CuAu-ordered GaAlAs2 (space group P-4m2), C on Al's site, an ordered alloy by r2SCAN with HSE06 band edges (remark: this method missed its lab check on levels) -> ZPL for capture of a valence-band hole (initial charge state 0) 1.23 eV, d_FC (hole capture, initial charge state 0) 0.14 eV, average phonon energy for hole capture in charge state 0 29 meV, HR factor S, lower limit (h⁺ capture, charge state 0) 4.9, classical barrier ΔE_b for non-radiative hole capture in the 0 charge state 2.10 eV, PL FWHM (300 K, hole capture, initial charge 0) 0.21 eV
cubic Sc2O3 (space group Ia-3), Mo on Sc's site, on the 8a site with 6 O neighbours at a mean 2.12 Å by r2SCAN with HSE06 band edges -> zero-phonon line (ZPL) for electron capture at q = +2 3.01 eV, lattice reorganization energy λ (e⁻ capture, initial q = +2) 0.88 eV, mean phonon energy E_ph for capture of an electron by the +2 charge state 80 meV, lower limit on the Huang–Rhys factor for electron capture by a center of charge +2 11.0, classical barrier for nonradiative electron capture in the +2 charge state 1.28 eV, emission linewidth at 300 K for electron capture by the +2 charge state 0.66 eV
BN (space group F-43m), interstitial Fe by r2SCAN with HSE06 band edges (remark: a lower state may be missing) -> zero-phonon line (ZPL) for electron capture at q = +2 3.15 eV, lattice reorganization energy λ (e⁻ capture, initial q = +2) 0.58 eV, mean phonon energy E_ph for capture of an electron by the +2 charge state 130 meV, lower limit on the Huang–Rhys factor for electron capture by a center of charge +2 4.4, classical barrier for nonradiative electron capture in the +2 charge state 2.86 eV, emission linewidth at 300 K for electron capture by the +2 charge state 0.65 eV
diamond cubic Si (space group Fd-3m), Ta on Si's site by DD-RSH-CAM -> zero-phonon line (ZPL) for electron capture at q = +1 0.74 eV, lattice reorganization energy λ (e⁻ capture, initial q = +1) 0.28 eV, mean phonon energy E_ph for capture of an electron by the +1 charge state 18 meV, classical barrier for nonradiative electron capture in the +1 charge state 0.20 eV, PL band maximum ħω_max for radiative capture of a CBM electron in charge state +1 0.47 eV, emission linewidth at 300 K for electron capture by the +1 charge state 0.29 eV
AlSb (space group F-43m), interstitial Mo by HSE06 (remark: a lower state may be missing; this method missed its lab check on levels) -> zero-phonon line (ZPL) for electron capture at q = +1 1.23 eV, lattice reorganization energy λ (e⁻ capture, initial q = +1) 0.13 eV, mean phonon energy E_ph for capture of an electron by the +1 charge state 31 meV, lower limit on the Huang–Rhys factor for electron capture by a center of charge +1 4.4, classical barrier for nonradiative electron capture in the +1 charge state 2.22 eV, PL band maximum ħω_max for radiative capture of a CBM electron in charge state +1 1.09 eV
w-aluminum nitride, Be substitutional on Al by r2SCAN with HSE06 band edges + a polaron self-interaction correction (remark: this method missed its lab check on levels) -> zero-phonon line (ZPL) for electron capture at q = 0 4.32 eV, lattice reorganization energy λ (e⁻ capture, initial q = 0) 1.13 eV, mean phonon energy E_ph for capture of an electron by the 0 charge state 64 meV, lower limit on the Huang–Rhys factor for electron capture by a center of charge 0 17.5, classical barrier for nonradiative electron capture in the 0 charge state 2.25 eV, emission linewidth at 300 K for electron capture by the 0 charge state 0.69 eV
GaAl7N8 (space group #8), Ru substitutional on Al, alloy with ordered site occupancy, 4b crystallographic site with 4 adjacent nitrogen atoms, 1.89 Å away on average by r2SCAN with HSE06 band edges -> ZPL for capture of a valence-band hole (initial charge state 0) 2.88 eV, d_FC (hole capture, initial charge state 0) 0.72 eV, average phonon energy for hole capture in charge state 0 78 meV, HR factor S, lower limit (h⁺ capture, charge state 0) 9.2, classical barrier ΔE_b for non-radiative hole capture in the 0 charge state 1.63 eV, PL FWHM (300 K, hole capture, initial charge 0) 0.58 eV
cubic boron arsenide (space group #216), Na substitutional on B by r2SCAN with HSE06 band edges (remark: not converged with the cell's size; may be too deep) -> zero-phonon line (ZPL) for electron capture at q = +1 1.36 eV, lattice reorganization energy λ (e⁻ capture, initial q = +1) 0.17 eV, mean phonon energy E_ph for capture of an electron by the +1 charge state 45 meV, classical barrier for nonradiative electron capture in the +1 charge state 2.07 eV, emission linewidth at 300 K for electron capture by the +1 charge state 0.25 eV
alpha-silicon nitride (space group #159), Au interstitial by DD-RSH-CAM (remark: a lower state may be missing; this method missed its lab check on levels) -> ZPL for capture of a valence-band hole (initial charge state 0) 4.46 eV, d_FC (hole capture, initial charge state 0) 0.84 eV, average phonon energy for hole capture in charge state 0 77 meV, HR factor S, lower limit (h⁺ capture, charge state 0) 10.9, classical barrier ΔE_b for non-radiative hole capture in the 0 charge state 3.90 eV, peak photon energy emitted if hole capture by the 0 charge state is radiative 3.62 eV
zinc-blende GeSi, Mn substitutional on Si by DD-RSH-CAM (remark: may be too deep; this method missed its lab check on levels) -> zero-phonon line (ZPL) for electron capture at q = 0 0.56 eV
cubic gallium phosphide, B substitutional on P by DD-RSH-CAM (remark: may be too deep) -> zero-phonon line (ZPL) for electron capture at q = -1 1.56 eV, lattice reorganization energy λ (e⁻ capture, initial q = -1) 0.25 eV, mean phonon energy E_ph for capture of an electron by the -1 charge state 44 meV, lower limit on the Huang–Rhys factor for electron capture by a center of charge -1 5.6, classical barrier for nonradiative electron capture in the -1 charge state 1.75 eV, PL band maximum ħω_max for radiative capture of a CBM electron in charge state -1 1.31 eV
ScAl7N8 (space group #8), B substitutional on N, chemically ordered alloy, 2a site, 4 Al neighbors, mean bond length 1.94 Å by DD-RSH-CAM -> ZPL for capture of a valence-band hole (initial charge state -1) 3.23 eV, d_FC (hole capture, initial charge state -1) 0.74 eV, average phonon energy for hole capture in charge state -1 72 meV, HR factor S, lower limit (h⁺ capture, charge state -1) 10.2, classical barrier ΔE_b for non-radiative hole capture in the -1 charge state 2.11 eV, peak photon energy emitted if hole capture by the -1 charge state is radiative 2.50 eV
rock-salt magnesium oxide, Nb substitutional on Mg by r2SCAN with HSE06 band edges -> ZPL for capture of a valence-band hole (initial charge state +1) 3.68 eV, d_FC (hole capture, initial charge state +1) 1.30 eV, average phonon energy for hole capture in charge state +1 79 meV, HR factor S, lower limit (h⁺ capture, charge state +1) 16.5, classical barrier ΔE_b for non-radiative hole capture in the +1 charge state 1.09 eV, PL FWHM (300 K, hole capture, initial charge +1) 0.79 eV
t-zirconia, Mo interstitial by HSE06 (remark: a lower state may be missing; a charge may not be stable; this method missed its lab check on levels) -> zero-phonon line (ZPL) for electron capture at q = +3 3.03 eV, lattice reorganization energy λ (e⁻ capture, initial q = +3) 0.85 eV, mean phonon energy E_ph for capture of an electron by the +3 charge state 65 meV, lower limit on the Huang–Rhys factor for electron capture by a center of charge +3 13.1, classical barrier for nonradiative electron capture in the +3 charge state 1.39 eV, PL band maximum ħω_max for radiative capture of a CBM electron in charge state +3 2.18 eV
HZO (HfZrO4) (space group #65), Mg substitutional on Hf by r2SCAN with HSE06 band edges + a polaron self-interaction correction -> zero-phonon line (ZPL) for electron capture at q = -1 4.35 eV, lattice reorganization energy λ (e⁻ capture, initial q = -1) 1.47 eV, mean phonon energy E_ph for capture of an electron by the -1 charge state 51 meV, lower limit on the Huang–Rhys factor for electron capture by a center of charge -1 29.1, classical barrier for nonradiative electron capture in the -1 charge state 1.41 eV, emission linewidth at 300 K for electron capture by the -1 charge state 0.74 eV
cuprous oxide (Cu2O) (space group #224), W substitutional on Cu by HSE06 -> ZPL for capture of a valence-band hole (initial charge state 0) 1.02 eV, d_FC (hole capture, initial charge state 0) 0.25 eV, average phonon energy for hole capture in charge state 0 25 meV, classical barrier ΔE_b for non-radiative hole capture in the 0 charge state 0.62 eV, peak photon energy emitted if hole capture by the 0 charge state is radiative 0.78 eV, PL FWHM (300 K, hole capture, initial charge 0) 0.28 eV